Simulation summary

Within PBE, Zr2GaB2 [P-6m2] is found to have an elastic shear modulus of 102 GPa and a Young modulus of 249 GPa.
Sc3SiN [Pm-3m] was studied in PBE, where its elastic shear modulus equals 84 GPa and its Young modulus equals 204 GPa.
Within r2SCAN, Y2NiZnSi2 [Pmm2] is found to have an elastic shear modulus of 61 GPa and a Young modulus of 152 GPa.
Within r2SCAN, BeScSi [I41md] is found to have an elastic shear modulus of 85 GPa and a Young modulus of 200 GPa.
Within r²SCAN+rVV10, Al2BiAsO6 [R3] is found to have an elastic shear modulus of 37 GPa and a Young modulus of 92 GPa.
W4TaSb4 [I4/m] was studied in r2SCAN, where its elastic shear modulus equals 68.4 GPa and its Young modulus equals 175 GPa.
Within PBE, W2Ho3B10 [P2/m] is found to have an elastic shear modulus of 177 GPa and a Young modulus of 414 GPa.
WC-type ZrTe was studied in r2SCAN, where its elastic shear modulus equals 58.8 GPa and its Young modulus equals 147 GPa.